First-principles data

Formula; Space group; System; Method; Remark; Result
ordered Cd0.5Zn0.5I2; P-4m2; copper on the zinc site (CuZn), 1 out of 4; r2SCAN+rVV10; doubtful; "net spin moment of the cell 0.338 μB; largest spin moment on one atom 0.128 μB"
CaCrO4; Imma; -; HSE06 hybrid DFT; -; theoretical band gap 4.19 eV
CaInF6; Fm-3m; (001) surface, 8.6 Å film; r2SCAN+D3(BJ); -; density of states within about 0.2 eV of the Fermi level 2.335 states/eV per atom
TaRu3; R-3m; (0001) slab, t_film = 15.4 Å; DFT (PBEsol); -; density of states within about 0.2 eV of the Fermi level 0.999 states/eV per atom
In4Se3S2; C2/m; -; DFT-LDA; -; density of states within about 0.4 eV of the Fermi level 0.249 states/eV per atom
Pt6PdAl; P4/mmm; cobalt on the palladium site (CoPd), 1 out of 4; DFT (PBEsol); -; "density of states within about 0.4 eV of the Fermi level 0.957 states/eV per atom; spin polarisation near the Fermi level -8.55 %; net spin moment of the cell 2.845 μB; largest spin moment on one atom 2.050 μB"
ScIn3GaN5; R3m; (11-20) slab, t_film = 3.4 Å; DFT (PBEsol); -; electron affinity 3.55 eV
ErSF; P4/nmm; -; r2SCAN meta-GGA; not the ground state; "density of states within about 0.2 eV of the Fermi level 1.605 states/eV per atom; spin polarisation near the Fermi level -97.75 %; largest spin moment on one atom 2.793 μB"
Zr2Ni3Sn2; R3m; (11-20) slab, t_film = 4.3 Å; r2SCAN meta-GGA; -; surface energy 1.65 J/m²
WS3; Pm-3m; -; DFT (PBEsol); -; bulk modulus 103 GPa
W2Co; I4/mcm; -; OFR2; -; theoretical band gap 0.00 eV
Co3Ni; Pmmn; (100) surface, 11.9 Å film; DFT (PBEsol); -; surface energy 2.55 J/m²
Sc2ZrN3; Immm; (001) slab, t_film = 14.3 Å; MS-B86bl; -; theoretical band gap 0.00 eV
RbTi5Se8; C2/m; neutral Ti interstitial, 28-atom cell, from the pure elements; HSE06 hybrid DFT; doubtful: it includes the strain energy of another functional's geometry; formation energy 0.18 eV
Hf2S2SeTe; P1; phosphorus on the sulfur site (PS) (site 2 of 4), 1 out of 8; HSE06+D3(BJ); -; substitution energy 2.55 eV
BSiGeAs; P-4; -; TASK; -; theoretical band gap 0.40 eV
ScIn2GaN4; R3m; phosphorus on the nitrogen site (PN) (next to 3 Ga and 3 In), dopant: P, 25%; r2SCAN meta-GGA; -; theoretical gap between filled and empty levels 0.000 eV
Ta8Au; I4/mmm; -; DFT (PBEsol); -; "density of states within about 0.2 eV of the Fermi level 0.755 states/eV per atom; shear modulus (Hill average) 75.24 GPa; Young's modulus (Hill average) 201.9 GPa; elastic constant C11 290.6 GPa; elastic constant C12 181.3 GPa; elastic constant C13 170.6 GPa"
LaSc3Zn4; P4/mmm; tantalum on the scandium site (TaSc) (site 2 of 3), 1 out of 12; MS-B86bl; doubtful: it includes the strain energy of another functional's geometry; substitution energy 2.04 eV
Na2LaTlI6; R3; neutral sodium-site vacancy (VNa) (site 2 of 2), 30-atom cell, μi = μi(pure element); HSE06 hybrid DFT; doubtful: it includes the strain energy of another functional's geometry; formation energy 3.62 eV
InCrBF6; P1; -; HLE17; -; largest spin moment on one atom 3.794 μB
MgCd3S2Se2; R3m; (11-20) slab, t_film = 6.3 Å; HSE03; -; theoretical band gap 2.56 eV
TiTaNbRh; P4mm; -; DFT (PBEsol); without LO-TO splitting; highest zone-center phonon 274 cm⁻¹
Ni6In2C; Fm-3m; (111) slab, t_film = 17.3 Å; HSE06 hybrid DFT; doubtful: it includes the strain energy of another functional's geometry; surface energy 1.47 J/m²